Calculated properties

Formula  Symmetry  System  Method  B_0 [GPa]  lab value
Cd2SSe  P4/mmm  -  GGA-PBEsol  77  -
GaAlS3  R32  -  MACE-MPA-0+D3(BJ) (machine-learned potential)  100  -
Zr3CN2  Immm  -  PET-OMat-S (machine-learned potential)  233  -
Pb2TiSnO6  P4mm  -  rVV10  74  -
PtPdMg2  C2/m  -  PET-OMAD-S (machine-learned potential)  114  -
NaAg2  Fd-3m  external pressure of 2.5 GPa  GGA-PBE  60  -
rock salt GaN  -  -  WC  239  bulk modulus = 208 GPa (NaCl type, high-pressure phase, equation-of-state fit, high-pressure X-ray diffraction)
AuS  Fm-3m  -  MACE-MPA-0 (machine-learned potential)  109  -
LaIn2N3  P-3m1  -  GGA-PBEsol  152  -
La2PbSnO6  R-3  -  MACE-MPA-0 (machine-learned potential)  84  -
ST12 C  -  -  Tersoff (force field)  265  C (diamond, Fd-3m): bulk modulus = 443 GPa
AlTaO4  Cmmm  -  SevenNet-l3i5 (machine-learned potential)  213  -
LuGaO3  R3c  -  DFT-LDA  170  -
GaB2As3  P3m1  fixed AlB2As3 cell  GGA-PBEsol  100  -
Sc5InN6  C2/m  -  PET-MAD-S 1.6+D3(BJ) (machine-learned potential)  199  -
ordered Mg0.5Zn0.5SiO3  R3  -  SevenNet-0+D3(BJ) (machine-learned potential)  172  -